[ωB97M-V without VV10//ωB97X-D3(BJ)] gaseous Cu(acac)(PH3), name: (acetylacetonato)(phosphine)copper (remark: not checked against measurements): mean electronic polarisability at zero frequency = 18.4 Å3
[DFT-r2SCAN] 3C-CSi, nearest-neighbor B_C–B_Si pair, minimum-energy configuration at every charge state (remark: one charge would lose its carrier to a band; not checked against measurements): donor level (+/0) above Ev = -0.11 eV, ∂(ε(+1/0) − E_VBM)/∂P = 3 meV/GPa, pressure coefficient of the energy separation from the (+1/0) level up to the CBM = -6 meV/GPa
[ωB97M-V//ωB97X-D3(BJ)] gaseous LaMeCl2, name: dichloro(methyl)lanthanum: La 6s AO contribution to the excess-electron MO (optimized anion) = 43 %, La 5d AO contribution to the excess-electron MO (optimized anion) = 38 %, fraction of the relaxed anion's excess-electron orbital outside the occupied free-atom shells = 18 %, RMS orbital radius of the additional electron in the relaxed negative ion = 2.5 Å
[a mean-field microkinetic model on rev-vdW-DF2 (worse than guessing on published processes)] thermal ALD of TiSi2 on Si-terminated C54-TiSi2(111) from Ti(N(CH3)2)4, then SiCl4, then H2, doses: 10 Pa for 2 s then 100 Pa for 10 s then 100 Pa for 10 s, with 5 s purges (remark: this model missed its lab check; growth from the precursor alone may be false; the model has no sink for the precursor's carbon, so any that stays limits growth; saturation is unsure, as dense layers rebuild the surface; no growth of TiSi2, with solid C favoured; that may be false, as this functional puts deposition too far uphill; not yet steady): net growth per cycle (GPC) of Si at 100 °C = 0.00 atoms/nm², net growth per cycle (GPC) of Ti at 100 °C = 0.00 atoms/nm², net growth per cycle (GPC) of Si at 200 °C = 0.0096 atoms/nm², net growth per cycle (GPC) of Ti at 200 °C = -0.0083 atoms/nm²
[r2SCAN on HSE06 geometries] baddeleyite-type HfO2, F_O, charge 0, spin 1/2, on the O site with 3 Hf at a mean 2.08 Å, about C1 symmetry, nucleus: Hf with 7 O at 2.06 to 2.28 Å, 3.27 Å from the atom with the most spin: net spin within the atom's Voronoi cell = 0.082 electrons
[PBE0-D3(BJ) on r2SCAN+rVV10 geometries] organosilicate glass (SiCOH) with CH2 as a quarter of its bridges (modelled as Si32C16O48H32), reaction Si-C + HCl → Si-Cl + H-C of one molecule with one Si-C bond, at one 1.87 Å bond picked for a low transition state, with the attacked Si bonded to 2 O and 2 C, and the leaving C to 2 H and 2 Si at angles of 109°, 110° and 111° to the bond (remark: the glass is a bond-switching model): theoretical band gap at Γ of the host cell before the molecule is added = 7.17 eV, theoretical band gap Eg of the simulation cell (Γ point, pre-reactive complex) = 7.27 eV, theoretical supercell bandgap at the Γ point in the transition state = 6.01 eV, theoretical band gap Eg of the simulation cell (Γ point, product) = 7.25 eV
[LAK on r2SCAN geometries] amorphous In-Ga-Zn-O (In:Ga:Zn = 4:1:1), In atom (bonded to 6 O at 2.07 to 2.33 Å), defect-free, melt-quenched sample 3 (remark: such values missed their lab check, which had only other elements; a learned potential made the glass): ¹¹⁵In NMR quadrupolar coupling parameter C_Q = 202 MHz
[DFT-r2SCAN] Si, Zr_Si: number of unpaired electrons in the +2 charge state = 0.0, number of unpaired electrons in the +1 charge state = 1, number of unpaired electrons in the 0 charge state = 0.0, Zr local moment for q = +1 (PAW sphere) = 0.27 μ_B